{"formula": "Sc9Al3O2", "sg": "P-3m1, no. 164", "case": "-3.6% uniaxial strain along [11-20], other dimensions held", "xc": "MACE-MPA-0 (machine-learned potential)", "total energy per atom referenced to zero strain [meV atom⁻¹]": 12.07, "uniaxial stress σ (positive in tension) [GPa]": -6.039}